Calculated properties

Q: What does rev-vdW-DF2 give for AlFI3 on the Al-terminated (110) surface of Al3Ta (remark: an adsorbate has partly split; some starts fell apart, so it may be short-lived)?
A: The smallest bond length between Al of the adsorbate and Ta of the surface is 2.72 angstrom, the shortest Al-Al bond length at the adsorbate/surface interface is 2.94 angstrom, the smallest bond length between I of the adsorbate and Al of the surface is 2.82 angstrom, the intra-adsorbate Al–F bond length is 1.69 angstrom and the length of the longest Al-I bond within the adsorbed species is 3.23 angstrom.